Relaxed structures from a DFT study of Cr on Ga's site at the As core of the perfect 60° dislocation in GaAs (F-43m)

They can include metastable forms and reference structures, such as a clean host or a free molecule. Learned potentials proposed many of the starting structures, and made any amorphous part.

The defect in the dipole's cell (As288CrGa287, charge +1, net moment 2 μB), relaxed in r2SCAN:
576
Lattice="18.9511 -19.7375 -0.8986 22.6495 19.7375 0.508 0 0 16.0337" pbc="T T T"
As 24.818 -0.433 -0.218
As 23.01 -3.708 0.022
Ga 18.327 -2.874 0.009
Ga 25.317 -2.869 0.024
Ga 23.178 -6.172 0.149
As 16.086 -3.745 0.095
As 20.662 -16.859 0.195
Ga 23.042 -16.035 0.185
As 23.196 -13.565 0.229
As 25.609 -10.279 0.234
Ga 20.927 -9.451 0.225
As 20.87 -6.99 0.17
As 27.956 -6.915 0.216
Ga 16.261 -6.19 0.229
As 30.336 -3.431 0.195
Ga 16.129 -16.032 0.26
As 16.278 -13.577 0.321
Ga 25.558 -12.774 0.251
Ga 18.581 -12.737 0.262
As 18.622 -10.281 0.268
Ga 27.952 -9.433 0.282
Ga 30.299 -5.986 0.279
Ga 14.066 -9.479 0.381
As 14.005 -7.053 0.386
As 11.784 -10.291 0.502
Ga 11.659 -3.044 0.451
Ga 32.88 -2.735 0.493
As 11.192 -0.673 0.462
Ga 9.462 -6.367 0.604
As 40.462 -0.434 0.642
As 7.155 -7.05 0.713
As 9.467 -3.975 0.725
As 33.509 -0.315 0.731
Ga 35.922 0.446 0.685
As 36.468 2.869 0.83
Ga 5.171 -2.853 0.866
As 5.734 -0.436 1.043
Ga 1.248 0.439 1.006
Ga 32.141 3.966 1.002
Ga 34.445 7.039 0.953
Ga 8.139 0.367 1.101
As 29.905 3.105 1.14
As 32.132 6.355 1.053
As 8.836 2.763 1.153
Ga 27.562 7.071 1.236
Ga 29.811 10.276 1.154
Ga 11.367 3.469 1.295
As 11.32 6.015 1.268
Ga 13.657 6.936 1.34
As 13.66 9.454 1.284
As 27.521 9.493 1.25
Ga 22.975 10.283 1.348
Ga 25.331 13.591 1.331
Ga 25.445 3.742 1.415
As 18.41 6.159 1.417
As 25.313 6.187 1.353
Ga 20.716 6.987 1.407
As 20.671 9.448 1.377
Ga 16.006 10.279 1.353
As 23.029 12.74 1.374
As 16.067 12.766 1.355
Ga 18.429 13.562 1.393
As 25.506 16.043 1.405
As 16.26 2.845 1.484
As 23.209 2.861 1.511
Ga 18.562 3.696 1.505
As 18.631 16.026 1.45
Ga 21.009 16.869 1.45
As 14.463 -0.526 1.61
Ga 16.694 0.402 1.7
Ga 23.614 0.422 1.742
As 21.354 -0.439 1.763
As 28.27 -0.356 1.784
As 19.51 -3.713 2.035
Ga 21.789 -2.881 1.997
As 26.6 -3.654 2.073
Ga 14.939 -2.924 2.094
Ga 28.947 -2.769 2.128
Ga 30.271 0.9 2.072
As 17.21 -16.879 2.249
Ga 19.546 -16.021 2.208
Ga 22.042 -12.736 2.235
As 22.092 -10.269 2.231
Ga 24.422 -9.456 2.229
As 17.415 -7.008 2.234
As 24.386 -6.978 2.169
Ga 19.695 -6.169 2.167
Ga 26.713 -6.134 2.196
As 19.713 -13.562 2.258
Ga 15.184 -12.728 2.341
As 29.119 -10.311 2.305
Ga 17.482 -9.456 2.278
As 31.476 -6.881 2.313
As 15.198 -10.292 2.371
Ga 12.873 -6.283 2.418
As 12.765 -3.872 2.421
Ga 10.635 -9.525 2.524
Ga 33.856 -6.117 2.455
As 34.019 -3.633 2.502
As 10.609 -7.123 2.578
Ga 36.459 -2.859 2.56
Ga 6.067 -6.214 2.743
As 36.987 -0.429 2.674
Ga 39.374 0.424 2.655
As 6.152 -3.782 2.842
Ga 8.451 -3.102 2.777
Ga 32.579 0.729 2.78
Ga 35.469 3.786 2.854
As 35.544 6.208 2.934
As 2.282 -0.414 3.025
Ga 4.655 0.445 3.045
As 33.177 3.085 2.974
As 9.045 -0.737 3.097
As 5.209 2.869 3.099
Ga 7.649 3.634 3.145
Ga 30.996 7.11 3.08
As 30.962 9.512 3.135
Ga 28.761 3.898 3.162
As 7.762 6.12 3.169
As 28.718 6.306 3.222
Ga 10.14 6.9 3.248
As 12.674 2.72 3.341
As 24.111 9.455 3.344
Ga 12.488 10.327 3.267
Ga 26.392 10.302 3.271
As 26.421 12.738 3.318
As 26.597 2.912 3.425
Ga 14.998 3.649 3.444
As 14.881 6.132 3.367
As 21.883 6.161 3.416
Ga 17.211 6.973 3.406
Ga 24.162 7.006 3.361
As 17.181 9.449 3.366
Ga 19.51 10.267 3.381
As 19.572 12.732 3.395
Ga 21.901 13.566 3.387
As 22.098 16.025 3.449
Ga 24.432 16.89 3.423
Ga 13.168 0.265 3.497
As 19.767 2.861 3.534
Ga 22.042 3.706 3.5
As 17.9 -0.44 3.748
Ga 20.162 0.416 3.733
Ga 27.037 0.496 3.734
As 24.814 -0.433 3.792
As 23.007 -3.71 4.033
Ga 18.338 -2.876 4.024
Ga 25.315 -2.87 4.033
As 16.1 -3.747 4.115
As 20.648 -16.857 4.209
Ga 23.022 -16.02 4.206
As 23.19 -13.555 4.243
As 25.607 -10.272 4.247
Ga 20.926 -9.453 4.236
As 20.868 -6.991 4.181
As 27.957 -6.917 4.224
Ga 16.266 -6.191 4.241
Ga 23.177 -6.175 4.16
As 30.337 -3.431 4.203
Ga 16.133 -16.033 4.27
As 16.279 -13.577 4.332
Ga 25.55 -12.76 4.266
Ga 18.583 -12.739 4.273
As 18.62 -10.281 4.279
Ga 27.953 -9.435 4.289
Ga 30.3 -5.987 4.287
Ga 14.071 -9.488 4.395
As 14.014 -7.066 4.405
Ga 11.642 -3.041 4.432
As 11.133 -0.668 4.391
As 11.787 -10.297 4.502
Ga 32.883 -2.735 4.501
Ga 9.468 -6.391 4.612
As 7.156 -7.062 4.719
As 9.467 -4.008 4.727
As 40.431 -0.434 4.658
As 33.517 -0.316 4.739
Ga 35.932 0.445 4.693
As 36.471 2.87 4.839
Ga 5.157 -2.86 4.865
Ga 8.102 0.345 5.046
Ga 1.197 0.447 5.033
Ga 32.141 3.965 5.009
Ga 34.446 7.035 4.957
As 5.694 -0.44 5.057
As 29.905 3.104 5.147
As 32.133 6.354 5.06
As 8.818 2.746 5.151
Ga 27.561 7.067 5.244
Ga 29.81 10.268 5.162
Ga 11.353 3.463 5.296
As 11.315 6.009 5.275
Ga 13.653 6.931 5.346
As 13.657 9.451 5.292
As 27.519 9.487 5.258
Ga 25.326 13.585 5.338
Ga 25.445 3.74 5.424
As 18.406 6.156 5.424
As 25.312 6.184 5.361
Ga 20.713 6.984 5.415
As 20.668 9.445 5.385
Ga 16.003 10.276 5.361
Ga 22.972 10.28 5.356
As 23.023 12.737 5.382
As 16.063 12.763 5.364
Ga 18.424 13.559 5.402
As 25.495 16.038 5.413
As 16.254 2.843 5.491
As 23.209 2.859 5.52
Ga 18.559 3.693 5.512
As 18.622 16.024 5.46
Ga 20.995 16.866 5.463
As 14.439 -0.53 5.614
Ga 16.676 0.398 5.702
As 21.352 -0.44 5.782
As 28.271 -0.358 5.791
Ga 23.612 0.42 5.756
Ga 21.789 -2.881 6.01
As 19.51 -3.712 6.054
As 26.6 -3.656 6.08
Ga 14.93 -2.921 6.1
Ga 28.947 -2.77 6.136
Ga 30.273 0.898 6.073
Ga 19.545 -16.022 6.228
As 22.092 -10.27 6.244
Ga 24.423 -9.459 6.245
As 24.387 -6.981 6.181
Ga 19.693 -6.169 6.18
Ga 26.713 -6.136 6.204
As 17.209 -16.88 6.263
As 19.713 -13.562 6.271
Ga 22.042 -12.736 6.253
As 29.118 -10.315 6.313
Ga 17.48 -9.453 6.29
As 17.412 -7.004 6.251
As 31.476 -6.883 6.322
Ga 15.183 -12.726 6.354
As 15.196 -10.289 6.39
Ga 12.868 -6.274 6.423
As 12.75 -3.858 6.415
Ga 10.641 -9.548 6.53
Ga 33.855 -6.119 6.464
As 34.018 -3.634 6.513
As 10.619 -7.153 6.577
Ga 36.457 -2.859 6.574
Ga 6.064 -6.225 6.744
As 36.984 -0.43 6.69
Ga 39.369 0.423 6.68
As 6.142 -3.793 6.838
Ga 8.439 -3.123 6.76
Ga 32.58 0.729 6.785
Ga 35.468 3.789 6.863
As 35.542 6.212 6.944
As 9.009 -0.748 7.042
As 2.255 -0.415 7.034
Ga 4.615 0.444 7.048
As 33.177 3.085 6.982
As 5.199 2.865 7.107
Ga 7.641 3.627 7.145
Ga 30.995 7.104 7.088
As 30.963 9.505 7.142
Ga 28.762 3.895 7.17
As 7.759 6.114 7.176
As 28.717 6.302 7.23
As 12.668 2.72 7.345
Ga 10.137 6.895 7.256
Ga 12.487 10.324 7.275
Ga 26.389 10.296 7.278
As 26.417 12.732 7.324
As 26.597 2.91 7.433
As 14.879 6.131 7.375
As 21.881 6.158 7.424
Ga 17.209 6.972 7.414
Ga 24.16 7.003 7.369
As 17.179 9.447 7.374
As 24.108 9.451 7.352
Ga 19.508 10.265 7.389
As 19.569 12.731 7.404
Ga 21.896 13.564 7.395
Ga 24.422 16.887 7.431
Ga 13.153 0.267 7.506
As 19.763 2.859 7.542
Ga 14.993 3.649 7.451
Ga 22.039 3.703 7.508
As 22.091 16.023 7.458
Ga 20.141 0.413 7.746
Ga 27.04 0.495 7.743
As 17.869 -0.438 7.764
As 24.819 -0.434 7.801
As 23.011 -3.709 8.042
Ga 18.323 -2.873 8.036
Ga 25.318 -2.871 8.042
As 16.078 -3.735 8.132
As 20.656 -16.859 8.225
Ga 23.036 -16.033 8.23
Ga 20.926 -9.452 8.245
As 20.87 -6.99 8.19
As 27.956 -6.919 8.232
Ga 23.178 -6.173 8.168
As 30.336 -3.432 8.211
Ga 16.129 -16.034 8.281
As 16.278 -13.579 8.342
As 23.194 -13.565 8.258
Ga 25.559 -12.783 8.285
Ga 18.581 -12.738 8.283
As 18.621 -10.281 8.288
As 25.61 -10.287 8.26
Ga 27.952 -9.438 8.298
Ga 16.255 -6.181 8.255
Ga 30.299 -5.988 8.295
Ga 14.063 -9.471 8.409
As 13.997 -7.042 8.424
Ga 11.629 -3.031 8.43
As 11.089 -0.663 8.357
As 11.784 -10.292 8.521
Ga 32.88 -2.735 8.51
Ga 9.47 -6.431 8.601
As 7.151 -7.072 8.722
As 9.477 -4.054 8.688
As 40.446 -0.434 8.677
As 33.51 -0.315 8.748
Ga 35.924 0.447 8.705
As 36.467 2.871 8.849
Ga 5.152 -2.872 8.861
Ga 8.028 0.358 8.957
Ga 32.141 3.966 9.019
Ga 34.446 7.038 8.971
As 5.656 -0.446 9.05
Ga 1.222 0.442 9.067
As 32.133 6.355 9.071
As 8.812 2.731 9.151
As 29.906 3.105 9.157
Ga 29.807 10.259 9.168
Ga 11.35 3.46 9.3
As 11.313 6.007 9.284
Ga 27.56 7.063 9.251
As 13.657 9.45 9.3
As 27.516 9.482 9.265
Ga 25.323 13.583 9.343
Ga 25.444 3.738 9.432
As 18.405 6.155 9.432
As 25.31 6.182 9.369
Ga 13.653 6.93 9.355
Ga 20.712 6.983 9.423
As 20.667 9.443 9.393
Ga 16.004 10.276 9.37
Ga 22.971 10.279 9.363
As 23.021 12.735 9.389
As 16.064 12.764 9.373
Ga 18.426 13.56 9.413
As 25.489 16.036 9.419
As 16.25 2.846 9.498
As 23.208 2.858 9.528
Ga 18.557 3.69 9.521
As 18.626 16.024 9.472
Ga 21.002 16.867 9.478
As 14.368 -0.511 9.662
Ga 16.633 0.397 9.721
As 21.354 -0.441 9.784
As 28.272 -0.357 9.8
Ga 23.613 0.42 9.76
Ga 21.789 -2.882 10.016
As 19.51 -3.713 10.057
As 26.602 -3.656 10.089
Ga 14.904 -2.906 10.119
Ga 28.948 -2.77 10.145
Ga 30.272 0.9 10.086
Ga 19.544 -16.021 10.237
Ga 24.424 -9.457 10.249
As 24.388 -6.98 10.187
Ga 19.694 -6.169 10.186
Ga 26.714 -6.136 10.212
As 17.208 -16.88 10.271
As 19.712 -13.562 10.278
Ga 22.042 -12.735 10.26
As 22.093 -10.269 10.251
As 29.119 -10.314 10.321
Ga 17.48 -9.454 10.296
As 17.413 -7.006 10.254
As 31.476 -6.882 10.33
Ga 15.182 -12.726 10.36
As 15.196 -10.29 10.392
Ga 12.846 -6.24 10.444
As 12.71 -3.81 10.45
Ga 10.637 -9.531 10.548
Ga 33.856 -6.117 10.472
As 34.018 -3.633 10.521
As 10.603 -7.13 10.602
Ga 36.457 -2.858 10.582
Ga 6.054 -6.24 10.748
Ga 8.437 -3.231 10.714
As 36.982 -0.429 10.698
Ga 39.367 0.423 10.689
As 6.126 -3.81 10.837
Ga 32.578 0.73 10.796
As 8.952 -0.855 10.88
Ga 35.467 3.789 10.873
As 33.176 3.085 10.992
As 35.542 6.211 10.955
As 2.31 -0.418 11.06
Ga 4.71 0.41 11.122
As 5.225 2.847 11.128
Ga 30.996 7.109 11.098
Ga 7.679 3.57 11.192
Ga 28.762 3.898 11.179
As 7.775 6.08 11.197
As 28.718 6.306 11.239
As 30.961 9.512 11.154
Ga 10.142 6.897 11.269
Ga 12.489 10.326 11.283
Ga 26.386 10.29 11.286
As 26.41 12.724 11.33
As 12.662 2.77 11.374
As 26.597 2.911 11.442
As 14.884 6.139 11.385
As 21.88 6.158 11.433
Ga 17.214 6.976 11.423
Ga 24.159 7.001 11.377
As 24.106 9.449 11.36
As 17.183 9.451 11.383
Ga 19.512 10.268 11.398
As 19.575 12.733 11.413
Ga 21.904 13.567 11.406
Ga 24.441 16.892 11.449
Ga 15.004 3.659 11.462
Ga 22.039 3.703 11.517
As 22.106 16.025 11.47
Ga 13.097 0.335 11.575
As 19.763 2.86 11.55
Ga 20.148 0.414 11.745
As 17.881 -0.441 11.755
As 24.818 -0.434 11.807
Ga 27.04 0.496 11.75
As 23.011 -3.709 12.049
Ga 18.326 -2.875 12.038
Ga 25.318 -2.87 12.049
As 16.085 -3.743 12.125
As 20.658 -16.86 12.229
Ga 23.039 -16.028 12.227
As 20.87 -6.99 12.196
As 27.957 -6.918 12.24
Ga 23.179 -6.173 12.175
As 30.337 -3.432 12.22
Ga 16.129 -16.033 12.288
As 16.278 -13.577 12.348
As 23.195 -13.561 12.261
Ga 25.56 -12.775 12.283
Ga 18.581 -12.737 12.289
As 18.622 -10.281 12.294
As 25.611 -10.281 12.262
Ga 20.927 -9.452 12.252
Ga 27.953 -9.436 12.305
Ga 16.258 -6.188 12.257
Ga 30.3 -5.988 12.304
As 10.921 -0.631 12.287
Ga 14.064 -9.476 12.409
As 14.001 -7.049 12.416
As 11.783 -10.291 12.53
Ga 11.561 -3.017 12.483
Ga 32.88 -2.736 12.519
Ga 9.458 -6.396 12.635
As 7.146 -7.058 12.737
As 9.412 -4.006 12.748
As 40.447 -0.433 12.681
Ga 35.923 0.446 12.713
As 33.511 -0.316 12.757
Ga 5.204 -2.823 12.874
As 36.467 2.87 12.857
As 5.97 -0.458 13.027
Cr 8.541 0.201 13.03
Ga 32.14 3.967 13.028
Ga 34.445 7.04 12.98
Ga 1.225 0.438 13.062
As 32.132 6.356 13.079
As 8.927 2.688 13.191
As 29.904 3.106 13.165
Ga 29.807 10.269 13.18
Ga 11.353 3.519 13.336
As 11.335 6.046 13.298
Ga 27.561 7.068 13.261
As 13.665 9.463 13.31
As 27.517 9.488 13.275
Ga 25.445 3.74 13.44
As 18.408 6.158 13.442
As 25.312 6.185 13.378
Ga 13.668 6.949 13.368
Ga 20.715 6.986 13.432
As 20.672 9.448 13.402
Ga 16.009 10.284 13.379
Ga 22.977 10.284 13.373
As 23.034 12.742 13.398
As 16.068 12.769 13.381
Ga 18.429 13.563 13.42
Ga 25.339 13.593 13.353
As 25.535 16.047 13.426
As 16.253 2.847 13.509
As 23.209 2.86 13.536
Ga 18.56 3.693 13.53
As 18.629 16.027 13.479
Ga 21.005 16.869 13.484
As 14.404 -0.522 13.625
Ga 16.655 0.399 13.706
As 21.355 -0.44 13.788
As 28.271 -0.357 13.808
Ga 23.614 0.421 13.768
Ga 21.789 -2.881 14.022
As 19.51 -3.713 14.062
As 26.601 -3.655 14.097
Ga 14.914 -2.923 14.107
Ga 30.271 0.901 14.093
Ga 19.545 -16.02 14.238
As 24.388 -6.979 14.194
Ga 19.694 -6.169 14.192
Ga 26.714 -6.135 14.22
Ga 28.948 -2.769 14.153
As 17.209 -16.879 14.277
As 19.713 -13.561 14.284
Ga 22.042 -12.734 14.264
As 22.093 -10.268 14.257
As 29.12 -10.306 14.332
Ga 17.481 -9.456 14.303
Ga 24.424 -9.456 14.255
As 17.414 -7.007 14.259
As 31.477 -6.879 14.339
Ga 15.182 -12.726 14.366
As 15.197 -10.29 14.397
Ga 12.856 -6.261 14.434
As 12.728 -3.838 14.433
Ga 33.857 -6.116 14.481
As 34.019 -3.632 14.529
Ga 10.635 -9.528 14.556
As 10.604 -7.126 14.613
Ga 36.458 -2.858 14.589
As 36.983 -0.429 14.705
Ga 39.368 0.424 14.692
Ga 6.072 -6.202 14.767
Ga 8.454 -3.065 14.796
Ga 32.577 0.73 14.804
As 6.159 -3.76 14.868
Ga 35.467 3.789 14.881
As 2.35 -0.419 15.032
Ga 4.773 0.405 15
As 33.176 3.086 15
As 35.542 6.211 14.962
As 5.24 2.851 15.112
Ga 7.683 3.6 15.147
Ga 30.996 7.11 15.107
As 9.156 -0.689 15.18
Ga 28.762 3.899 15.188
As 7.776 6.101 15.186
As 28.718 6.307 15.248
As 30.961 9.513 15.162
Ga 10.144 6.908 15.277
Ga 12.491 10.33 15.293
Ga 26.395 10.306 15.296
As 26.427 12.745 15.344
As 12.677 2.731 15.367
As 14.886 6.136 15.395
As 21.884 6.162 15.441
Ga 17.214 6.976 15.433
Ga 24.163 7.008 15.386
As 17.184 9.452 15.392
As 24.114 9.458 15.37
Ga 19.514 10.27 15.406
As 19.577 12.735 15.42
Ga 21.907 13.569 15.411
Ga 24.454 16.895 15.44
Ga 13.176 0.275 15.55
As 26.597 2.912 15.451
Ga 14.997 3.653 15.474
Ga 22.041 3.706 15.525
As 22.115 16.027 15.472
As 19.766 2.862 15.559
Ga 20.15 0.414 15.75
As 17.883 -0.439 15.759
Ga 27.04 0.497 15.759
